formula; symmetry; system; observed; theory; result
Li2ZnTe2; No. 72; -; -; r2SCAN+rVV10; magnetization M 0.0 Bohr magnetons per atom
Ba2Zn3Se; No. 166; wavelength: 633, thickness: 10; -; PBE, for the best-conducting or the mean polarisation; first plasmon energy E_p (best-conducting or mean polarisation) 9.03 eV
LaAg5; F-43m; -; -; linear response in PBEsol; electron-phonon coupling constant λ 0.26
Tc2BH; No. 63; -; -; r2SCAN meta-GGA; magnetization M 0.0 Bohr magnetons per atom
LaAgO2; No. 166; -; -; r2SCAN meta-GGA; ΔE_f -2.4 eV atom⁻¹
Cs3H2F; P4/mmm; -; -; HSE06 hybrid DFT; calculated smallest direct gap 4.21 eV
K2BiScTe4; No. 10; -; -; r2SCAN meta-GGA; "D_calc 4.99 g/cm3; energy above the lowest-energy combination of other phases 7 meV per atom; cohesive energy E_c 3.24 eV atom⁻¹"
AcAlGe2; No. 164; -; -; DFT (PBEsol); intrinsic resistivity at 300 K 55 μΩ-cm
WTeO6; No. 148; -; -; HSE06 hybrid DFT; calculated smallest direct gap 3.85 eV
CaRh2PtB2; No. 65; -; -; r2SCAN meta-GGA; V/N 13 Å³/atom
Na3YCl6; No. 148; -; -; HSE06 hybrid DFT; calculated smallest direct gap 6.88 eV
Li3AlF6; No. 146; -; Li3AlF6 (Pna21): refractive index = 1.3714; PBEsol, of the electrons alone, at long wavelengths; "index of refraction (n) 1.426; optical birefringence 0.002"